Computed values

Ca₂Sc₂Pb₂O (I4/mmm, no. 139) / DFT (r2SCAN) / N(E_F) including spin-orbit coupling 0.11 per eV per atom
Sr₂Ag₃AuZn₄ (P4̄m2, no. 115) / DFT (r2SCAN) / N(E_F) including spin-orbit coupling 0.45 per eV per atom